* (001)-oriented MnP-type nickel monosilicide surface [Pnma, orthorhombic], 11.2 Å film: PBE specific surface energy 1.82 J m⁻²
* (110)-oriented calcium bromide chloride surface [P2/m, monoclinic], 7.1 Å film: r2SCAN specific surface energy 0.30 J m⁻²